First-principles data

## orthorhombic Ca$_{4}$GaSi$_{3}$ in No. 25, (001) face
r2SCAN results
specific surface energy: 0.53 J m⁻²

## monoclinic RhGeAs in No. 14
r2SCAN with spin-orbit coupling results
r²SCAN bandgap E$_{g}$ with SOC: 0.00 eV

## Cu2FeGeS4 in I-42m
r2SCAN results
density: 4.33 g/cm^3
ΔE vs. competing phases: -7 meV per atom
crystal binding energy relative to isolated atoms: 3.99 eV/atom
measured: density = 4.25 g/cm³ (tetragonal, experimental density)

## triclinic Sr$_{2}$FeN$_{2}$ in No. 2
r2SCAN results
calculated energy band gap: 0.39 eV

## rhombohedral La$_{2}$PSe in No. 166, (10$\bar{1}$4) face
r2SCAN results
specific surface energy: 0.66 J m⁻²

## rhombohedral CdInPSe in No. 160
r2SCAN results
bulk modulus: 59 GPa

## chalcopyrite ZnSiAs$_{2}$
r2SCAN's bands fitted to HSE06's (with spin-orbit coupling) results
input bandgap (HSE06+SOC): 1.68 eV

## orthorhombic Au$_{2}$(SeO$_{3}$)$_{2}$(SeO$_{4}$) in No. 36
r2SCAN, static, by perturbation theory results
maximum static SHG coefficient for parallel polarizations: 3.44 pm/V
powder-averaged static SHG coefficient: 2.72 pm/V

## cubic Sr(NO$_{3}$)$_{2}$ in No. 205, (111) face
r2SCAN results
specific surface energy: 0.26 J m⁻²

## RuTaO4 in Cmmm
r2SCAN results
density: 8.47 g/cm^3
ΔE vs. competing phases: 114 meV per atom
crystal binding energy relative to isolated atoms: 6.41 eV/atom
electronic density of states at the Fermi level N(E$_{F}$): 0.28 per eV per atom

## monoclinic CuMnO$_{2}$ in No. 12
r2SCAN+U results
degree of cancellation of the positive thermal expansivity contribution by negative-γ phonon modes at room temperature (Hubbard-corrected r2SCAN): 0.00 %
average linear thermal expansion coefficient at room temperature from r2SCAN+U in the full quasi-harmonic approximation: 7.6 ×10⁻⁶ K⁻¹
Eα² at room temperature (Young's modulus E, mean linear CTE α from r2SCAN+U): 6.39 J/(m³ K²)

## orthorhombic Sr$_{2}$CuSi$_{3}$ in No. 69
isotropic Eliashberg theory in r2SCAN results
superconducting transition temperature from isotropic Eliashberg theory: 0.0 K